Calculated properties

Calculations on trigonal AgBaF<sub>6</sub>In (P312, trigonal) with r2SCAN yield an Ag 4d orbital occupancy per atom of 10, a mean energy of the filled silver 4d states measured from the valence band edge of -0.59 eV, a Ba 5p orbital occupancy per atom of 5.9, a mean energy of the filled barium 5p states measured from the valence band edge of -10.79 eV, an In 5s orbital occupancy per atom of 0.4 and a mean energy of the filled indium 5s states measured from the valence band edge of -6.05 eV.
With r²SCAN shifted to the HSE06 gap, we obtain for Zn3ScGaO6 (R3m) a photon energy hν at the 1 per micron onset of direct absorption of 3.43 eV, a calculated absorption onset relative to the band gap of 0.03 eV, a photon energy hν at the 10 per micron onset of direct absorption of 4.91 eV, an optical absorption coefficient for vertical transitions at a wavelength of 589 nm of 0.00 per μm and a photovoltaic efficiency limit of a 0.5 μm film from direct optical transitions of 1.5 %.
Calculations on orthorhombic Mg<sub>5</sub>RhY (Cmcm, orthorhombic) with r2SCAN yield a formation energy of -0.29 eV atom⁻¹.
Calculations on monoclinic Au<sub>2</sub>La<sub>2</sub>Pt (C2/m, monoclinic) with r2SCAN yield a reflection dip wavelength λ<sub>dip</sub> of 470 nm and a dip reflectance of 36 %.
With r²SCAN+U shifted to the HSE06 gap, we obtain for cubic IrNiO<sub>6</sub>Sr<sub>2</sub> (Fm-3m, cubic) an optical absorption coefficient for vertical transitions at a wavelength of 589 nm of 0.42 per μm and a photovoltaic efficiency limit of a 0.5 μm film from direct optical transitions of 17.7 %.
Calculations on monoclinic F<sub>7</sub>YZr (P2<sub>1</sub>, monoclinic) with r2SCAN yield an average electron effective mass of 3.50 m_e.
Calculations on tetragonal LaPPd<sub>2</sub>Pt (P4/nmm, tetragonal) with r2SCAN yield a plasma frequency ω<sub>p</sub> of 3.43 eV, a v<sub>F</sub>,rms of 4.69 ×10⁵ m/s, a product of electrical resistivity ρ and carrier mean free path λ of 20.8 ×10⁻¹⁶ Ω m², a smallest principal plasma frequency of 3.23 eV, a maximum plasma energy ħω_p of 3.80 eV and a resistivity scaling figure of merit ρλ for the best axis of 18.6 ×10⁻¹⁶ Ω m².
Calculations on monoclinic MnSe<sub>4</sub>TiV (Cm, monoclinic) with r2SCAN yield a V/N of 20.4 Å^3/atom.
Calculations on monoclinic Ga<sub>6</sub>InSn<sub>2</sub> (C2/m, monoclinic) with r2SCAN yield a ρλ along the worst axis of 20.3 ×10⁻¹⁶ Ω m².
With r2SCAN, we obtain for orthorhombic AgCaZn (Ima2, orthorhombic) an average Bader volume per Ca atom of 14.9 Å³, an average Bader volume per Ag atom of 27.5 Å³ and an average Bader volume per Zn atom of 22.9 Å³.
Calculations on monoclinic La<sub>3</sub>Pd<sub>2</sub>Sn<sub>4</sub> (C2/m, monoclinic) with r2SCAN yield a formation energy of -0.90 eV atom⁻¹.
Calculations on BaAg3Cd2 (P6/mmm) with r2SCAN yield a real part of the relative permittivity at 633 nm of -12 and an absorptive part ε<sub>2</sub> of the complex permittivity for 633 nm light of 9.1.